Calculated properties

DFT (r2SCAN) gives a-Al0.5Ca0.41Si0.09O1.025N0.21 (remark: a learned potential made the glass) a static dielectric constant of 11.0. r2SCAN with HSE06's shift gives amorphous Hf60Sr33Ti7 oxide (remark: a learned potential made the glass) a computed Tauc gap of 4.90 eV and a refractive index at 633 nm of 1.967. r2SCAN with HSE06's shift predicts that a-Si0.76Ca0.24O1.324N0.291 (remark: a learned potential made the glass) has a computed Tauc gap of 5.86 eV and a refractive index at 633 nm of 1.645. DFT (r2SCAN) predicts that amorphous 41ZnO-40SnO2-19ZrO2 (mol%) (remark: a learned potential made the glass) has a static dielectric constant of 15.8. hybrid DFT (HSE06) predicts that a-Si0.65Sc0.29Y0.06O1.666N0.106 (remark: a learned potential made the glass) has a computed gap with tail states of 4.93 eV. r2SCAN+rVV10 gives a-Si24Se50Te26 (remark: a learned potential made the glass) a density of 4.001 g/cm³, a Young's modulus of 12.6 GPa, a mean coordination of 2.50, a mean bond length of 2.401 Å and a formation energy of -0.237 eV/atom. r2SCAN+rVV10 predicts that amorphous 59.8Ta2O5-36.1ZrO2-4.1Al2O3 (mol%) (remark: a learned potential made the glass) has a density of 7.287 g/cm³, a Young's modulus of 111 GPa, a mean coordination of the cations of 5.98, a mean bond length of 2.013 Å and a formation energy of -3.16 eV/atom. hybrid DFT (HSE06) gives a-Si0.95La0.05O1.536N0.293 (remark: a learned potential made the glass) a computed gap with tail states of 4.96 eV. r2SCAN+rVV10 predicts that amorphous Al51Si49 oxide (remark: a learned potential made the glass) has a density of 2.629 g/cm³, a Young's modulus of 90.9 GPa, a mean coordination of the cations of 4.19, a mean bond length of 1.716 Å and a formation energy of -3.04 eV/atom. DFT (r2SCAN) predicts that amorphous Sn71Zn22Ga7 oxide (remark: a learned potential made the glass) has a static dielectric constant of 14.1. r2SCAN with HSE06's shift predicts that amorphous 36.4In2O3-44.3ZnO-6.4Ga2O3-12.9SnO2 (mol%) (remark: a learned potential made the glass) has a refractive index at 633 nm of 2.103. r2SCAN+rVV10 gives a-Al0.64Sr0.36O0.944N0.251 (remark: a learned potential made the glass) a density of 3.660 g/cm³, a Young's modulus of 104 GPa, a mean coordination of the cations of 4.87, a mean bond length of 2.177 Å and a formation energy of -2.80 eV/atom. r2SCAN with HSE06's shift predicts that a-Ge27Se39Te24S10 (remark: a learned potential made the glass) has a refractive index at 1550 nm of 2.842. DFT (r2SCAN) gives amorphous Si62B27Li11 oxide (remark: a learned potential made the glass) a static dielectric constant of 4.28. DFT (r2SCAN) gives amorphous Fe62P22B16 (remark: a learned potential made the glass) a density of 6.608 g/cm³, a mean coordination of 11.1, a mean bond length of 2.443 Å and a formation energy of -0.0872 eV/atom. r2SCAN with HSE06's shift gives amorphous 95In2O3-5Al2O3 (mol%) (remark: a learned potential made the glass) a refractive index at 633 nm of 2.140. r2SCAN+rVV10 predicts that amorphous 78ZrO2-22Y2O3 (mol%) (remark: a learned potential made the glass) has a density of 5.448 g/cm³, a Young's modulus of 132 GPa, a mean coordination of the cations of 6.56, a mean bond length of 2.199 Å and a formation energy of -3.75 eV/atom. r2SCAN+rVV10 predicts that a-Si45C9N46 (3.097 g/cc) (remark: a learned potential made the glass) has a Young's modulus of 300 GPa, a mean bond length of 1.793 Å, a formation energy of -0.833 eV/atom and a pressure of -3.7 GPa. r2SCAN with HSE06's shift predicts that amorphous Ge20Se44Te36 (remark: a learned potential made the glass; this method failed a lab check: Tauc gap, between like materials) has a computed Tauc gap of 0.974 eV. r2SCAN with HSE06's shift gives amorphous 60ZrO2-30SiO2-10TiO2 (mol%) (remark: a learned potential made the glass) a computed Tauc gap of 4.73 eV and a refractive index at 633 nm of 1.987. r2SCAN+rVV10 predicts that amorphous Ge25Ga8Te67 (remark: a learned potential made the glass) has a density of 5.386 g/cm³, a Young's modulus of 23.3 GPa, a mean coordination of 2.77, a mean bond length of 2.683 Å and a formation energy of -0.0112 eV/atom. r2SCAN+rVV10 gives amorphous C58H20N12Si10 at 2.322 g/cm³ (remark: a learned potential made the glass) a Young's modulus of 198 GPa, a mean coordination of 3.27, a mean bond length of 1.555 Å, a formation energy of 0.0922 eV/atom and a pressure of 4.2 GPa. DFT (r2SCAN) predicts that amorphous 58HfO2-23SrO-19SiO2 (mol%) (remark: a learned potential made the glass) has a static dielectric constant of 14.1. r2SCAN+rVV10 gives a-Si30C40N30 (3.053 g/cc) (remark: a learned potential made the glass) a Young's modulus of 320 GPa, a mean coordination of 3.45, a mean bond length of 1.686 Å, a formation energy of -0.287 eV/atom and a pressure of 4.2 GPa.